Calculated properties

Formula & Theory & Remark & Height of the Cl atom above the outermost atomic plane (q = 0) [Å] & Atomic charge of Cl by Bader partitioning, total charge 0 [e] & Total magnetic moment (spin only) in charge state -1 [μB] & Cl–S bond length to the nearest neighbor (q = -1) [Å] & Height of the Cl atom above the outermost atomic plane (q = -1) [Å] & Atomic charge of Cl by Bader partitioning, total charge -1 [e] \\
\hline
single Cl adatom on a free-standing 2H-MoS$_{2}$ monolayer biaxially strained by −2% (compressive) & DFT-HSE06 & such sites, shapes and spins missed their lab check & 2.42 & -0.30 & 0.0 & 3.03 & 2.47 & -0.70 \\